At the rev-vdW-DF2 level, bond cleavage in Ta(NH3)Cl* yielding Ta(NH2)Cl* + H* on ε-TaN(10-11) terminated by N atoms shows a N–H distance in the transition state, breaking bond of 1.28 Å, a magnitude of the imaginary frequency at the transition state in the rigid-slab approximation of 1291 1/cm, a net charge on the adsorbate at the saddle point (Bader partitioning) of 0.81 e and a zero-point energy correction to the forward activation energy of -0.14 eV.

According to rev-vdW-DF2, the bond-breaking step that turns adsorbed NH2NH into adsorbed NHNH plus hydrogen adatom on N/Ti-terminated TiN(100) has a N–H distance in the transition state, breaking bond of 1.39 Å, a magnitude of the imaginary frequency at the transition state in the rigid-slab approximation of 1189 1/cm, a net charge on the adsorbate at the saddle point (Bader partitioning) of -0.49 e and a zero-point energy correction to the forward activation energy of -0.15 eV.

According to rev-vdW-DF2, CHNH* → HCN* + H* on the Si-terminated NbSi2(10-12) surface (remark: the surface itself rearranges) has a N–H distance in the transition state, breaking bond of 1.48 Å, a magnitude of the imaginary frequency at the transition state in the rigid-slab approximation of 1288 1/cm, a net charge on the adsorbate at the saddle point (Bader partitioning) of -1.58 e and a zero-point energy correction to the forward activation energy of -0.22 eV.

According to rev-vdW-DF2, the transfer of one hydrogen atom from adsorbed Mo(NH2)(CO) to the Mo/N-terminated β-Mo2N(001) surface to leave adsorbed Mo(NH)(CO) has a N–H distance in the transition state, breaking bond of 1.34 Å, a magnitude of the imaginary frequency at the transition state in the rigid-slab approximation of 1199 1/cm, a net charge on the adsorbate at the saddle point (Bader partitioning) of -1.10 e and a zero-point energy correction to the forward activation energy of -0.21 eV.

According to rev-vdW-DF2, the reaction CHNH2* → CHNH* + H* on Al-terminated θ-CuAl2(001) has a N–H distance in the transition state, breaking bond of 1.54 Å, a magnitude of the imaginary frequency at the transition state in the rigid-slab approximation of 1040 1/cm and a zero-point energy correction to the forward activation energy of -0.24 eV.

According to rev-vdW-DF2, dissociation of adsorbed CHNH2 into CHNH* and H* on Si-terminated t-WSi2(112) (tetragonal) has a N–H distance in the transition state, breaking bond of 1.45 Å, a magnitude of the imaginary frequency at the transition state in the rigid-slab approximation of 1234 1/cm, a net charge on the adsorbate at the saddle point (Bader partitioning) of -0.53 e and a zero-point energy correction to the forward activation energy of -0.20 eV.

At the rev-vdW-DF2 level, the conversion of adsorbed NH2 and adsorbed oxygen into adsorbed NH and adsorbed OH on Mo(321) shows a N–H distance in the transition state, breaking bond of 1.52 Å, a H···O distance in the TS geometry (bond making) of 1.11 Å, a magnitude of the imaginary frequency at the transition state in the rigid-slab approximation of 549 1/cm, a net charge on the adsorbate at the saddle point (Bader partitioning) of -1.56 e and a zero-point energy correction to the forward activation energy of -0.14 eV.

According to rev-vdW-DF2, the step from NH3* + F* to NH2* + HF* on the C49-TiSi2(021) slab terminated by silicon (axes chosen so that b > c > a) has a N–H distance in the transition state, breaking bond of 1.57 Å, a H···F distance in the TS geometry (bond making) of 1.01 Å, a magnitude of the imaginary frequency at the transition state in the rigid-slab approximation of 60 1/cm, a net charge on the adsorbate at the saddle point (Bader partitioning) of -0.79 e and a zero-point energy correction to the forward activation energy of -0.09 eV.

According to rev-vdW-DF2, the Langmuir-Hinshelwood step hfac* + NH3* → Hhfac* + NH2* on Ir(211) (Hhfac: hexafluoroacetylacetone (enol), hfac: hexafluoroacetylacetonate) has a N–H distance in the transition state, breaking bond of 1.89 Å, an O···H distance in the TS geometry (bond making) of 1.03 Å, a magnitude of the imaginary frequency at the transition state in the rigid-slab approximation of 149 1/cm, a net charge on the adsorbate at the saddle point (Bader partitioning) of -0.70 e and a zero-point energy correction to the forward activation energy of -0.11 eV.

According to rev-vdW-DF2, the elementary step CH3NH2* + * → CH3NH* + H* on Cu(111) has a N–H distance in the transition state, breaking bond of 1.62 Å, a magnitude of the imaginary frequency at the transition state in the rigid-slab approximation of 1166 1/cm, a net charge on the adsorbate at the saddle point (Bader partitioning) of -0.30 e and a zero-point energy correction to the forward activation energy of -0.24 eV.

At the rev-vdW-DF2 level, the bond-breaking step that turns adsorbed CNH into adsorbed CN plus hydrogen adatom on Al/Ni-terminated NiAl(110) shows a N–H distance in the transition state, breaking bond of 1.49 Å, a magnitude of the imaginary frequency at the transition state in the rigid-slab approximation of 1158 1/cm, a net charge on the adsorbate at the saddle point (Bader partitioning) of -1.52 e and a zero-point energy correction to the forward activation energy of -0.17 eV.

At the rev-vdW-DF2 level, the reaction CH2C(CH2)NH2* → CH2C(CH2)NH* + H* on Si-terminated NiSi2(111) shows a N–H distance in the transition state, breaking bond of 1.49 Å, a magnitude of the imaginary frequency at the transition state in the rigid-slab approximation of 765 1/cm, a net charge on the adsorbate at the saddle point (Bader partitioning) of -1.30 e and a zero-point energy correction to the forward activation energy of -0.19 eV.

According to rev-vdW-DF2, the reaction HiPr-amd* → iPr-amd* + H* on Ni-terminated δ-Ni2Si(100) (axes b < a < c) (HiPr-amd: N,N'-diisopropylacetamidine, iPr-amd: N,N'-diisopropylacetamidinate) has a N–H distance in the transition state, breaking bond of 1.45 Å, a magnitude of the imaginary frequency at the transition state in the rigid-slab approximation of 1178 1/cm, a net charge on the adsorbate at the saddle point (Bader partitioning) of -0.23 e and a zero-point energy correction to the forward activation energy of -0.20 eV.

According to rev-vdW-DF2, the dissociation of NH2* into NH* and H* on Si-terminated hexagonal MoSi2(10-11) has a N–H distance in the transition state, breaking bond of 1.61 Å, a magnitude of the imaginary frequency at the transition state in the rigid-slab approximation of 1304 1/cm, a net charge on the adsorbate at the saddle point (Bader partitioning) of -1.18 e and a zero-point energy correction to the forward activation energy of -0.24 eV.

According to rev-vdW-DF2, CH3NH2* → CH3NH* + H* on the Al-terminated Al3Ta(110) surface has a N–H distance in the transition state, breaking bond of 1.54 Å, a magnitude of the imaginary frequency at the transition state in the rigid-slab approximation of 1210 1/cm, a net charge on the adsorbate at the saddle point (Bader partitioning) of -0.90 e and a zero-point energy correction to the forward activation energy of -0.26 eV.

At the rev-vdW-DF2 level, the reaction CH2CNH* → CH2CN* + H* on Ni/Si-terminated NiSi(111) (remark: the surface itself rearranges) shows a N–H distance in the transition state, breaking bond of 1.50 Å, a magnitude of the imaginary frequency at the transition state in the rigid-slab approximation of 1144 1/cm, a net charge on the adsorbate at the saddle point (Bader partitioning) of -1.99 e and a zero-point energy correction to the forward activation energy of -0.18 eV.